With MACE-MPA-0 (machine-learned potential), we obtain for MnRuRhGe (space group F$\bar{4}$3m) (biaxially strained by -3% in the (001) plane) a volume per atom of 14 A^3/atom. Calculations on double perovskite Ba₂MnWO₆ with r2SCAN (remark: not the ground state) yield a magnetic moment per atom of 0.5 μB/atom.